Calculations on Ti substituting for Ru at the coincidence interface of RuAl(110) with O-terminated α-quartz SiO2(0001) (most stable site, one solute atom per 1.26 nm², matched at 10:6 surface cells, rotated by 0°, SiO2 strained by 1.1% and -1%) with r2SCAN (remark: an idealized interface, with no sites tried inside the SiO2; the partner has distorted; may not be fully relaxed; the host has moments that may be an artifact; the interface was relaxed in a higher electronic state) yield a nearest Ru neighbor distance of the Ti solute of 2.43 Å, a nearest Al neighbor distance of the Ti solute of 2.96 Å, a q_Bader of the Ti solute of 1.44 e, a m_Hirshfeld of the Ti solute of 0.04 Bohr magnetons and a Ti solute Voronoi volume of 14.7 Å³.